WPdPt (Cmcm, #63), in the unit cell of WPdNi by DFT (PBEsol) => D(E) averaged from about 0.2 eV below to about 0.2 eV above E_F 0.549 states/eV per atom
Mo3Cu2Al3 (P3m1, #156) by DFT (PBEsol) => calculated energy gap 0.0 eV